Computed values

We ran a dielectric-dependent hybrid with spin–orbit coupling on a BiScO3/KNbxSb1−xO3 (x = 0.75) heterostructure, coherently strained to (001)-oriented BiScO3 (remark: this method failed a lab check: barrier for electrons) and found that its band offset CBM(second layer) − CBM(first layer) is -0.838 eV. When a Pnma Ni2Si(001)/Pnma SrCaSi(100) Schottky contact is calculated with r²SCAN+rVV10 with HSE06 band edges (remark: this method failed a lab check: a barrier's change between two metals on one substrate), the n-type barrier height is 0.42 eV and the p-type barrier height is 0.42 eV. We ran r2SCAN on NbNi3 on SiGe(110) and found that its energy per unit interface area is 0.40 J/m². When P63/mmc Nb4AlC3(0001) with a Fddd TiSi2(001) overlayer is calculated with r²SCAN+rVV10, the interface separation energy is 4.35 J/m², the minimum interfacial distance is 2.55 Å and the contact potential difference Φ(film) − Φ(substrate) is -1.02 eV. When P63/mmc Mg(10-10) on R-3c GaF3(01-12) is calculated with r²SCAN+rVV10, the minimum interfacial distance is 1.97 Å and the dipole-induced potential shift at the interface is -2.07 eV. We ran r²SCAN+rVV10 on P41212 SiO2(101) on monolayer HfSe2, which rearranged (remark: this method missed its lab check) and found that its out-of-plane static ε_r of the film is 4.05. We ran r²SCAN+rVV10 on 1L antimonene contacted by Ca2N (remark: the sheet didn't stay whole) and found that its W_ad (unrelaxed) is 1.753 J/m², its height of the monolayer above the substrate surface is 2.831 Å, its contact work function is 3.574 eV and its vacuum level shift on adding the 2D layer is 0.153 eV. When C2/c GdNbO4(010) with a P-3m1 Ge2Sb2Te5(0001) overlayer is calculated with r²SCAN+rVV10, the interface separation energy is 0.35 J/m², the minimum interfacial distance is 3.14 Å and the dipole-induced potential shift at the interface is -0.19 eV. We ran r²SCAN+rVV10 on Fm-3m NbN(100) with a P42/mnm MgF2(110) overlayer (remark: this method missed its lab check) and found that its out-of-plane high-frequency dielectric constant of the film is 1.96. When R3m GeTe(11-20) with a Pm-3m Ca3BiN(110) overlayer is calculated with r²SCAN+rVV10, the interface separation energy is 0.67 J/m², the minimum interfacial distance is 2.93 Å and the dipole-induced potential shift at the interface is -2.21 eV. We ran r²SCAN+rVV10 with HSE06 band edges on P-31m BaSb2O6(11-20)/I-42m Cu2ZnSiTe4(001) and found that its band offset VBM(film) − VBM(substrate) is -3.94 eV and its band offset CBM(film) − CBM(substrate) is 0.05 eV. We ran r2SCAN on crystalline W3MoN4 on amorphous HfO2 with 4.5 O/nm² between them (remark: a learned potential made the glass; this method failed its lab check) and found that its effective workfunction Φ_eff is 4.855 eV.